First-principles data

Formula; System; Functional; Remark; ETS − E(gas-phase reactant) [eV]
HCOOH* dissociation into HCO* and OH* on O-precovered Ru(0001) (5.9 O/nm²); surface cell area 1.02 nm²; optB88-vdW//rev-vdW-DF2; "the same calculation in rev-vdW-DF2 missed its lab check on clean surfaces' barriers; the barrier may be too high, as the path starts above the reactants' lowest state; any barrier to entering the layer is left out"; -0.18
reaction Ti(N(CH3)2)4* → Ti(CH3NCH2)(N(CH3)2)3* + H* on Si-terminated C54-TiSi2(111) precovered with 5.5 I per nm²; surface cell area 1.82 nm²; RPBE//rev-vdW-DF2; "the barrier may be too high, as the path starts above the reactants' lowest state; any barrier to entering the layer is left out"; 1.89